Calculated properties

Q: What does PBE0@PBE give for a sheet of WSe2?
A: The electron affinity χ is 2.79 eV.

Q: What does DFT-PBE give for NaSbTe2 (space group P4/mmm) (remark: doubtful)?
A: The density of states N(E) averaged over approximately E$_F$ ± 0.2 eV is 0.378 states/eV per atom.

Q: What does DFT (LDA) give for Pb$_2$SnI$_6$ (space group P3m1) (+1.5% biaxial strain in the (0001) plane) (remark: doubtful)?
A: The direction-averaged hole mass m$_h$ (harmonic mean) is 1.039 m_0.

Task: estimate the DFT-HSE06 result for BaSrHfSnO$_6$ (space group F$\bar{4}$3m).
Answer: computed minimum direct band gap 5.857 eV